Simulation summary

[LDA] MnTiSb2 (space group P-3m1), (11-20) surface, 8.0 Å film: electronic density of states near the Fermi level (within about 0.2 eV) = 0.804 states/eV per atom, spin polarization P close to the Fermi level = 10.40 %, largest local magnetic moment (spin contribution) = 3.529 Bohr magnetons
[GGA-PBE] Nb4C2PS (space group P-6m2), neutral C vacancy, under +2.4% of biaxial strain in the (0001) plane, 32-atom cell, from the pure elements: formation energy E_f = 1.39 eV
[TPSS] AlN, isolated sheet: calculated energy gap = 3.12 eV
[RPBE] FeSi-type BeAu, (001)-oriented surface, 11.6-Å-thick slab: work function Φ = 4.01 eV
[GGA-PBEsol] ordered Sn0.5Ge0.5Se0.5Te0.5 (space group R3m): Voigt–Reuss–Hill shear modulus = 30.20 GPa, Hill Young's modulus E_H = 74.04 GPa, elastic constant C11 = 97.21 GPa, elastic constant C12 = 22.24 GPa, elastic constant C13 = 29.95 GPa
[SevenNet-0 (machine-learned potential)] Pb4Sr6Ba6S3O (space group Fmm2): cell volume per atom = 36.4 Å³ per atom
[WC] 2H-TaS2, isolated sheet, layer count 3: electronic density of states near the Fermi level (within about 0.2 eV) = 0.747 states/eV per atom
[PET-MAD-S 1.6 (machine-learned potential)] Nb5C2N3 (space group P-6m2), neutral N-on-C antisite, 40-atom cell, from the pure elements: formation energy E_f = -2.23 eV
[LDA] GeBiSbSe4 (space group R3m), isolated sheet, 1-layer slab (remark: doubtful): valence band maximum below the vacuum level = 5.02 eV
[GGA-PBEsol] Zn4CdMgO6 (space group Cm), neutral Mg-on-Zn antisite (site 3 of 4), relative to the pure elements, supercell of 24 atoms: formation energy E_f = -2.43 eV
[PET-OMat-S (machine-learned potential)] In3Ag5 (space group P-3m1): softest optical mode frequency at q = 0 (negative if unstable) = 12.90 cm^-1
[GGA-PBE] ordered Cd0.5Hg0.5S0.5Se0.5 (space group P3m1), neutral Cd vacancy, relative to the pure elements, supercell of 36 atoms: formation energy E_f = 3.18 eV
[GGA-PBE] bcc Fe (space group Im-3m), (110)-oriented surface, 9.8-Å-thick slab (remark: doubtful: it includes the strain energy of another functional's geometry): surface energy σ = 2.69 J m⁻² [experiment: Fe (Im-3m): mean surface energy 1.95 J/m² (in ultra high vacuum or helium)]
[rev-vdW-DF2] Ge2SSe (space group Pmn21), Li substituting for Ge (next to 3 S), 12.5% Li: doped-site bond distance d_avg, averaged over the 3 nearest neighbours = 2.681 Å, relative change in volume per atom = -4.705 %
[GGA-PBE] ordered HfSn0.5Ge0.5Si2O8 (space group P-4m2): enthalpy of formation = -2.55 eV atom⁻¹
[GGA-PBE] NaAgClBr (space group R3m): calculated widest band gap in the vicinity of the Fermi level = 2.210 eV, calculated electronic gap between occupied and empty levels = 2.210 eV